Simulation summary

When Y substituting for Si in beta-silicon nitride (in the q = -1 charge state) is calculated with DFT-r2SCAN, the mean Bader charge per atom for 4 N atoms lying 2.1 Å from the defect center is -2.22 e, the N Bader charge (one atom, 2.8 Å from the defect center) is -2.32 e, the mean Bader charge per atom for 3 Si atoms lying 3.0 Å from the defect center is 3.09 e, the mean Bader charge per atom for 2 Si atoms lying 3.1 Å from the defect center is 3.08 e, the N Bader charge (one atom, 3.2 Å from the defect center) is -2.31 e and the Si Bader charge (one atom, 3.2 Å from the defect center) is 3.09 e.